First-principles data

Calculations on the gas-phase reaction [Li(OtBu)]2 → 2 Li(OtBu) with a collision-limit estimate on r2SCAN-D4//PBE0-D3(BJ) (remark: not checked against measurements) yield a log10 of an upper bound on the high-pressure rate constant in s⁻¹ (200 °C) of -8.9, a log10 of an upper bound on the high-pressure rate constant in s⁻¹ (300 °C) of -4.3 and a log10 of an upper bound on the high-pressure rate constant in s⁻¹ (400 °C) of -1.1. Calculations on the wet-etch step in which aqueous HF2⁻ and NH4⁺ together break the Si-O bond of the SiO2 model Si(OH)3-OSi(OH)3 (3 further explicit waters, etchant at 1 mol/L, its parts already together, associative path) with ωB97M-V/SMD//B3LYP-D4 (remark: this method missed its lab check) yield a Gibbs energy barrier at 25 °C (largest rise from the reactants or any minimum reached first) of 36.7 kJ/mol and a log10 of the Eyring rate per bond in s⁻¹ (25 °C, 1 mol/L of preassociated etchant) of 6.4. With r2SCAN+rVV10, we obtain for the reaction HfCl4 → HfCl3* + Cl* on amorphous HfO2 surface bearing 6.7 OH groups per nm² (1.19 nm² cell) (remark: one patch of a glass that a learned potential made) a Bader charge of the reacting O atom at the transition state of -1.28 e and a Bader charge of the reacting Cl atom at the transition state of -0.71 e. Calculations on substitutional C on the O site (CO) in bixbyite indium oxide (charge +2) with DFT (r2SCAN) (remark: such values missed their lab check) yield an initial-state O 1s binding-energy shift from the perfect crystal (one atom 1.7 Å from the defect's centre) of 2.99 eV, an initial-state O 1s binding-energy shift from the perfect crystal (one atom 2.4 Å from the defect's centre) of 2.87 eV, an initial-state O 1s binding-energy shift from the perfect crystal (one atom 2.6 Å from the defect's centre) of 1.07 eV, an initial-state O 1s binding-energy shift from the perfect crystal (one atom 2.8 Å from the defect's centre) of 1.11 eV, an initial-state O 1s binding-energy shift from the perfect crystal (one atom 3.0 Å from the defect's centre) of 0.59 eV and an initial-state O 1s binding-energy shift from the perfect crystal (one atom 3.1 Å from the defect's centre) of 0.57 eV. Calculations on one impact of a neutral 25 eV He atom on bare W(100) (incident along the normal, on a line that passes 1.46 Å from W at the top and 1.59 Å from W at the top, slab at 0 K) with r2SCAN molecular dynamics (remark: one trajectory, not a mean) yield a kinetic energy of the atoms that stay (at the run's end, after 257 fs) of 4.07 eV, a gain in potential energy (at the run's end, after 257 fs) of 5.89 eV and an energy carried off by the damping that stands for the surrounding solid (at the run's end, after 257 fs) of 1.20 eV. Calculations on the aqueous complexation reaction [Cr(H2O)6]³⁺ + C3H3N2⁻ = [Cr(C3H4N2)(OH)(H2O)4]²⁺ + H2O (ligand, in any protonation state: pyrazole) with r2SCAN-D4/SMD//B3LYP-D4 with no outer waters (remark: the same calculation in ωB97M-V/SMD missed its lab check; the method's mean absolute error on like measurements is 8.8 log units) yield a log10 of the binding constant at 25 °C of 29.2. Calculations on the reaction HF + Al(OH)2(NHAl(OH)2(H2O))(H2O) → Al(OH)2(NH2)(H2O) + AlF(OH)2(H2O) in water (undissociated molecules at 1 mol/L in pure water, no explicit solvent) with ωB97M-V/SMD//B3LYP-D4 (remark: checked against only a few measurements; the continuum hydrates HF too weakly) yield a Gibbs energy of reaction at 25 °C of -92.0 kJ/mol and an electronic energy of reaction of -79.5 kJ/mol. With rev-vdW-DF2//r2SCAN+rVV10, we obtain for the etch step (*Ge)3Ge(OH) + HF(g) → (*Ge)2GeF(OH) + *GeH (HF breaking the Ge-Ge back bond) on Ge(111), with one H on each top Ge atom (1.25 nm² cell) (remark: r2SCAN+rVV10 missed its lab check on barriers) an activation barrier (from the adsorbed state) of 2.07 eV and a reverse barrier of 1.18 eV.